Simulation summary

| Crystal | Theory | Work of separation [J/m²] | Shortest distance across [Å] | Contact potential [eV] |
|---|---|---|---|---|
| NbAs(101) on top of Ti2GaN(0001) | r2SCAN+rVV10 | 3.96 | 2.37 | -0.410 |